Simulation summary

## reaction Mo((CH3)3CN)2(N(CH3)2)2* → Mo((CH3)3CN)(N(CH3)2)2* + (CH3)3CN* on Si-terminated tetragonal MoSi2(112) precovered with 2.4 N(CH3)2 per nm², 1.65 nm² cell
rev-vdW-DF2 results
remark: the surface itself rearranges; the layer rearranges into a higher form than its reference, and a lower one may exist
breaking Mo-N bond distance at the TS: 3.48 Å
transition-state imaginary-mode wavenumber with immobile slab atoms, sign dropped: 130 1/cm
net charge on the adsorbate at the saddle point (Bader partitioning): -1.85 e
zero-point energy correction to the forward activation energy: -0.02 eV

## reaction Mo(N(CH3)2)4* → Mo(N(CH3)2)3* + N(CH3)2* on Mo(321) precovered with 5.4 CH3 per nm², 1.67 nm² cell
rev-vdW-DF2 results
remark: the layer rearranges into a higher form than its reference, and a lower one may exist; the search may have missed a lower arrangement of the layer
breaking Mo-N bond distance at the TS: 2.69 Å
transition-state imaginary-mode wavenumber with immobile slab atoms, sign dropped: 143 1/cm
net charge on the adsorbate at the saddle point (Bader partitioning): -0.82 e
zero-point energy correction to the forward activation energy: -0.02 eV